At the DFT-r2SCAN level, LiCa<sub>2</sub>Ga<sub>3</sub> [Cm, #8] shows a ρ<sub>calc</sub> of 3.77 g/cm³, an E<sub>compound</sub> − E<sub>competing</sub> phases of 19 meV per atom, a cohesive energy E<sub>c</sub> of 2.86 eV per atom and a N(E<sub>F</sub>) of 0.48 per eV per atom.
According to DFT-r2SCAN, Fe<sub>15</sub>GaGe<sub>4</sub> [R-3m, #166] has a ρ<sub>calc</sub> of 8.33 g/cm³, an E<sub>compound</sub> − E<sub>competing</sub> phases of 65 meV per atom, a cohesive energy E<sub>c</sub> of 4.44 eV per atom and a N(E<sub>F</sub>) of 0.77 per eV per atom.
At the DFT-r2SCAN level, Sr<sub>2</sub>RhO<sub>4</sub> [I4/mmm, #139] shows a ρ<sub>calc</sub> of 5.94 g/cm³, an E<sub>compound</sub> − E<sub>competing</sub> phases of 13 meV per atom, a cohesive energy E<sub>c</sub> of 5.10 eV per atom and a N(E<sub>F</sub>) of 0.29 per eV per atom.
According to r2SCAN+U+rVV10, CuVO<sub>4</sub> [Imma, #74] has a ρ<sub>calc</sub> of 4.65 g/cm³ and an E<sub>compound</sub> − E<sub>competing</sub> phases of 130 meV per atom.
At the DFT-r2SCAN level, Sr<sub>2</sub>Ca<sub>2</sub>Bi<sub>2</sub>O [I4/mmm, #139] shows a ρ<sub>calc</sub> of 5.70 g/cm³, an E<sub>compound</sub> − E<sub>competing</sub> phases of -54 meV per atom and a cohesive energy E<sub>c</sub> of 3.94 eV per atom.
At the r2SCAN+rVV10 level, BaSr<sub>5</sub>O<sub>6</sub> [C2/m, #12] shows a ρ<sub>calc</sub> of 5.27 g/cm³, an E<sub>compound</sub> − E<sub>competing</sub> phases of 16 meV per atom and a cohesive energy E<sub>c</sub> of 5.41 eV per atom.
At the DFT-r2SCAN level, Pr<sub>2</sub>Rh<sub>2</sub>Cu [C2/c, #15] shows a ρ<sub>calc</sub> of 8.75 g/cm³, an E<sub>compound</sub> − E<sub>competing</sub> phases of 28 meV per atom and a N(E<sub>F</sub>) of 0.50 per eV per atom.
According to DFT-r2SCAN, CaSO4 [P6222] has a ρ<sub>calc</sub> of 2.55 g/cm³, an E<sub>compound</sub> − E<sub>competing</sub> phases of 13 meV per atom and a cohesive energy E<sub>c</sub> of 5.11 eV per atom. As measured, it has a density of 2.5 g/cm³ (α-anhydrite III). As measured, CaSO4 (Cmcm) has a cohesive energy of 2887.8 kJ/mol (298 K, standard enthalpy of atomisation).